formula & space group & case & theory & remark & result \\
\hline
rutile SnO2 & P42/mnm & Cd on Sn's site, charge 0, spin 1, about D2h symmetry, nucleus: O with 2 Sn at 2.04 Å and 1 Cd at 2.12 Å, 3.02 Å from the atom with the most spin, mean of 2 alike & HSE06 hybrid DFT & - & PAW-sphere p spin population of the atom 0.204 electrons \\
4H-SiC(0001) with a monolayer of H bonded atop the surface Si atoms, one per Si & - & reaction Si-H* + AlMe3 → Si-AlMe2* + CH4 (ligand exchange on a hydrogen-ended surface), A_cell = 0.98 nm² & HSE06-D3(BJ)//r2SCAN+rVV10 & on the hexagonally stacked one of this polytype's two terraces & E_LUMO − E_vac of the slab after reaction, with any gaseous byproduct removed -2.89 eV \\
GaF3(01-12) with one added GaF3 unit & - & ligand transfer F* + HCl → Cl* + HF, which hands Cl to the added Ga atom (originally bonded to 6 F), 2.01 nm² cell & r2SCAN+rVV10 & not checked against measurements; a surface atom is also pulled from its site & ΔE from separated reactants to adsorbed products, prior to desorption -1.33 eV \\
CH3(ads) → CH2(ads) + H(ads) on Al-terminated Ni2Al3(10-11) & - & - & rev-vdW-DF2 & not checked against measurements & reaction energy with each species adsorbed separately -0.02 eV \\
reaction Zr(CH3O)(MeCp)2(CH2)* → Zr(CH3O)(MeCp)2* + CH2* on Al-terminated D023-ZrAl3(110) & - & - & harmonic transition-state theory on rev-vdW-DF2 & this method missed its lab check on barriers; no saddle, and the path may rise further & log₁₀ of the forward rate constant kf (s⁻¹) at 200 °C 1.6; log₁₀ of the forward rate constant kf (s⁻¹) at 300 °C 3.6; log₁₀ of the forward rate constant kf (s⁻¹) at 400 °C 5.1; log10 of the reverse reaction rate per site in s⁻¹ at unit coverages and 300 °C 0.7 \\
Mo5Si3 & I4/mcm & W5Si3-type structure, in shear on (010) along [001], other stresses relaxed & r2SCAN meta-GGA & - & strain normal to the shear plane at 21% shear strain 1.0 %; strain normal to the shear plane at 24.5% shear strain 1.4 %; strain normal to the shear plane at 28% shear strain 2.0 %; strain normal to the shear plane at 31.5% shear strain 3.0 % \\
diamond cubic Si & Fd-3m & Al on Si's site next to N on Si's site, net spin 0 μB at charge 0 and 1 μB at charge -1 & DD-r2SCAN & the carrier changes its orbital on the way; from an extrapolated curve; such barriers missed their lab check, and real ones can be far lower & height of the crossing point above the initial-state minimum in the configuration coordinate diagram, electron capture at q = 0 0.09 eV \\
β-Si3N4(0001) with 6.0 OH and 6.0 NH per nm² & - & C atom (in C11H24HfN3; bonded to H, 2 C and Hf; one of 5 alike) of reacted HfCp(NMe2)3 (turned into C11H24HfN3 (with H from the slab, on O)), coverage 0.67 per nm² & r2SCAN ΔSCF on r2SCAN+rVV10 geometries & its lab check passed, but had no case like this; the surface is metastable, as it has a lower form; other products may be lower & BE(C 1s) relative to E_vac of the surface prior to adsorption (single-line experimental calibration) 289.68 eV \\
As at the Σ7 (321)/[-111] symmetric tilt GB in bcc Mo & - & area per solute atom of 0.93 nm² & r2SCAN meta-GGA & not checked against measurements & free-surface segregation energy, ΔE_seg^FS, relative to substitutional solute in bulk Mo, for the lowest-energy site on either fracture surface (negative = segregation favored) -3.04 eV \\
gas-phase dissociation SbH2(NHtBu) → SbH(NHtBu) + H & - & - & r2SCAN-D4//ωB97X-D3(BJ) & not checked against measurements & BDE(0 K) 2.55 eV \\
aqueous-phase Si–C scission by H3PO4 in the Si(OH)F2-CH2SiH3 cluster model of SiC or SiCO & - & extra explicit waters: 3, etchant: 1 M, mechanism: associative & r2SCAN-D4/SMD//B3LYP-D4 & this method missed its lab check; the change with temperature is unreliable & decadic logarithm of the Eyring–Polanyi rate per bond in s⁻¹ at 80 °C with etchant at 1 mol dm⁻³ -10.4; decadic logarithm of the Eyring–Polanyi rate per bond in s⁻¹ at 160 °C with etchant at 1 mol dm⁻³ -8.2 \\
Si-Si bond cleavage in Si(SiH3)(OH)2-SiH3 (a cluster model of silicon) by HF in aqueous solution & - & extra explicit waters: 4, etchant: 1 M, mechanism: associative & PBE0-D3(BJ)/SMD//B3LYP-D4 & this method missed its lab check & Gibbs free energy of the reactant complex relative to the separated reactants at 25 °C 15.1 kJ mol⁻¹; ΔG_TS1 relative to the sum of the isolated reactants (Si–F bond making, T = 25 °C) 62.2 kJ mol⁻¹; ΔG(INT) vs. separated reactants (adduct, 25 °C) 44.0 kJ mol⁻¹; TS2 free energy relative to the sum of the isolated reactants (Si-Si breaking, transfer of 2 H, T = 25 °C) 72.6 kJ mol⁻¹; G_rel of the product complex (25 °C, reference: infinitely separated reactants) -89.7 kJ mol⁻¹ \\
B1-phase Al0.75Sc0.25N with Ca occupying 2.08% and Si occupying 2.08% of cation sites & - & stress-free, Al34Sc12SiCaN48 SQS supercell, one configuration & r2SCAN+rVV10 & the same calculation in HSE06 missed its lab check & calculated band-gap energy (counting any defect levels) 1.94 eV \\
a-TiSi2O6 & - & reaction Ti-O + NH3 → Ti-NH2 + H-O of one molecule with one Ti-O bond, at one 1.82 Å bond picked for a low transition state, with the attacked Ti bonded to 6 O, and the leaving O to 1 Si and 1 Ti at an angle of 140° to the bond, in the product & r2SCAN+rVV10 & a learned potential made the glass; other bonds change too; the attacked bond doesn't fully break & Ti···O separation of the attacked centre and the leaving atom 2.06 Å; r(Ti_attacked–N_molecule) 2.08 Å; interatomic distance between the reacting molecule's N and the migrating H 3.34 Å; distance between the leaving O and the transferred H 0.99 Å \\
(Ga, Lu)-codoped w-AlN with Ga on 16.7% and Lu on 16.7% of cation sites & - & zero stress, single Al32Ga8Lu8N48 SQS, homogeneous polarization switching via the nonpolar h-BN-like phase & r2SCAN meta-GGA & not checked against measurements & ferroelectric switching barrier 247.3 meV per formula unit; energy of the switched state relative to the initial state, with the dopant sites unchanged 0.4 meV per formula unit; half of the polarisation reversal 2P_s along the c-axis 122.6 μC/cm² \\
hydroxylated monoclinic ZrO2(-111) surface (4.5 bridging OH/nm²) & - & C atom (bonded to 3 H and C) of intact adsorbed EtCOOH, surface coverage 0.75 nm⁻² & r2SCAN ΔSCF on r2SCAN+rVV10 geometries & its lab check passed, but had no case like this; at best metastable, as a reacted form is lower; a bond of the surface opens & BE(C 1s) relative to E_vac of the surface prior to adsorption (single-line experimental calibration) 289.91 eV \\
a-InGaZnO (In:Ga:Zn = 3:1:1) & - & O atom (bonded to 4 In; 3.37 Å from the defect) at interstitial H (charge -1; as a hydroxyl; nearest metals In at 2.7 Å, In at 2.7 Å, In at 2.7 Å, In at 2.8 Å and Ga at 3.1 Å) & HSE06 on r2SCAN geometries & such values missed their lab check; a learned potential made the glass; metals trap two of the electrons, and in HSE06 such forms are almost never as stable as charge +1; includes a lasting rearrangement of the glass & ¹⁷O quadrupolar coupling constant C_Q -3.22 MHz \\
La-doped monoclinic HfO2 (P21/c) with La on 6.25% of cation sites and charge-compensating vacancies on 1.56% of O sites & - & +3% biaxial strain relative to the polar phase's (111) plane, lowest-energy orientation for this phase, one Hf30La2O63 SQS cell & DFT-LDA & not checked against measurements & shortest axis of the pseudocubic unit cell 4.950 Å; second-longest pseudocubic lattice parameter 5.108 Å; maximum pseudocubic lattice parameter 5.304 Å \\
MnCl2 (bulk) & R-3m & etch reaction MnCl2(s) + NH3(g) → MnCl(NH2)(g) + HCl(g) & RPBE//r2SCAN+rVV10 & only r2SCAN+rVV10 has a lab check's verdict & total reaction energy per atom removed 2.12 eV \\
layered hexagonal (held flat) AlN with Mg on 12.5% of the cation sites and Hf on 12.5% of the cation sites, with the dopants confined to every second basal plane & - & relaxed lattice, Al36Mg6Hf6N48 simulation cell & HSE06 on r2SCAN+rVV10 geometries & not checked against measurements & energy difference from the wurtzite phase, E − E_wurtzite 136.5 meV per formula unit \\
wurtzite GaN & - & defect pair of Be substituting for Ga and the Li interstitial (Be_Ga–Li_i), ground-state configuration in each charge state & HSE06 hybrid DFT & not checked against measurements & algebraically smallest eigenvalue of Pij, the elastic dipole tensor, in the 0 charge state (positive if the crystal expands) -5.8 eV; second-largest principal component of the elastic dipole tensor for charge state 0 (positive if the defect expands the lattice) -3.9 eV; elastic dipole tensor, max. principal value (q = 0, > 0 for expansion) -2.1 eV \\
c-Si (Fd-3m) at a substitutional Zn doping level of 7.7×10²⁰ cm⁻³ (atomic fraction 1.56%) & - & periodically repeated neutral dopants, lattice constants fixed at the undoped r2SCAN values, no SOC & r2SCAN meta-GGA & not checked against measurements; one dopant per cell can't show mixed charge states & free holes per dopant 2 \\
a-HfO2/a-In3GaZn2O8 stack & - & O atom (bonded to 1 Ga at 1.84 Å and 2 Hf at 2.07 to 2.25 Å; 2.6 Å from the defect's centre; 0.7 Å into the amorphous HfO2 from the interface) at an O vacancy (charge +2; 0.5 Å into the amorphous In3GaZn2O8 from the interface) in a stack & r2SCAN ΔSCF on HSE06 geometries & atoms' shifts narrowly missed their lab check; one small model of the interface; includes a wider rearrangement of the stack & EB − ⟨EB⟩ for O 1s (average taken inside the amorphous HfO2 without the defect) 0.82 eV \\
reaction Ir(hfac)(CO)2* → Ir(CO)2* + hfac* on Ir(211) precovered with 5.5 CH3 per nm² & - & 1.82 nm² cell, hfac: hexafluoroacetylacetonate & r2SCAN+rVV10//rev-vdW-DF2 & the same calculation in rev-vdW-DF2 missed its lab check on clean surfaces' barriers & activation barrier relative to the adsorbed reactant 0.61 eV; ETS relative to the gas-phase reactant -2.79 eV; ΔΔE_TS (covered − clean, each vs. gas phase) 1.88 eV \\
clean Co(0001) surface & - & C atom (bonded to H, 2 C and Pt) of intact adsorbed Pt(MeCp)Me3, surface coverage 1.19 nm⁻² & PBEsol ΔSCF on r2SCAN+rVV10 geometries & its lab check passed, but had no case like this; at best metastable, as a reacted form is lower & EB(C 1s) (EF = 0, calibrated to one experimental line) 284.82 eV \\
4-layer GaS with AbbA CaaC BccB CbbC stacking & - & site letters run upward through the stack, cations lowercase and anions uppercase & rev-vdW-DF2 with spin-orbit coupling & not checked against measurements & projected weight of the lowest-energy conduction band state on layer 1 from the bottom 17 %; projected weight of the lowest-energy conduction band state on layer 2 from the bottom 30 %; projected weight of the lowest-energy conduction band state on layer 3 from the bottom 32 %; projected weight of the lowest-energy conduction band state on layer 4 from the bottom 21 % \\
AgCl(100) & - & reaction Ag* + Cl* + CH3OH(g) → Ag vacancy + Ag(OCH3)(g) + HCl(g) at a top Ag atom (originally bonded to 4 Cl), 1.81 nm² cell & ωB97M-V//r2SCAN+rVV10 & r2SCAN+rVV10 missed its lab check on which materials etch; the whole slab distorted, so it may not be the real surface & total reaction energy per atom removed 4.82 eV \\
the reaction SiHCl3* → SiHCl2* + Cl* on Si-terminated TaSi2(10-12) precovered with 15.7 F per nm² & - & 1.53 nm² cell & RPBE//rev-vdW-DF2 & the surface itself rearranges; the layer rearranges into a lower form than its reference; the layer has a lower arrangement that the search missed; counts from the reactant's rearranged layer; the top may be too high, as its layer is in a higher form than the reactant's; the search may have missed a lower arrangement of the layer; may include a further rebuilding of the surface; further bonds break past the saddle; the reactant is unbound in this method, so this means little & activation barrier relative to the adsorbed reactant 3.52 eV \\
Si(001)-(2×1) with no spectator adsorbates around the reaction site & - & reaction CH3* + H* → CH4(g) (recombinative desorption) at facing atoms of two dimer rows (Ge-CH3 and Ge-H), in-plane supercell area 2.36 nm² & RPBE//r2SCAN+rVV10 & not checked against measurements; a bare dimer is flat rather than buckled in some state; a state with two lone dangling bonds may have a lower, spin-polarized form; includes a rearrangement after desorption; its electronic state is in doubt & desorption energy E_des (gaseous product) -0.96 eV \\
cation-deficient wurtzite ZnO with 4.17% of cation sites vacant to compensate Sc on 8.33% of cation sites & - & single-domain, fully relaxed Zn42Sc4O48 supercell, one special quasi-random structure & DFT-LDA & not checked against measurements & piezoelectric stress coefficient e31 -0.57 C/m²; piezoelectric stress coefficient e15 -0.42 C/m²; thin-film piezoelectric stress constant e31,f (clamped) -1.75 C/m² \\
a-InGaZnO (In:Ga:Zn = 5:1:6) & - & In atom (bonded to 6 O at 2.14 to 2.35 Å), quenched, defect-free, sample ID 6 & LAK on r2SCAN geometries & such values missed their lab check, which had only other elements; a learned potential made the glass & C_Q (e²qQ/h) of ¹¹⁵In 80 MHz \\
hexagonal La2O3 & P-3m1 & C substituting for O (CO), spin magnetic moments of 1 and 2 μB in charge states +1 and 0, respectively, metastable in charge state 0 & DD-r2SCAN & one charge is never the lowest (negative U); from an extrapolated curve; such barriers missed their lab check, and real ones can be far lower & height of the crossing point above the initial-state minimum in the configuration coordinate diagram, electron capture at q = +1 0.00 eV; Marcus electron-capture barrier, q = +1 0.00 eV \\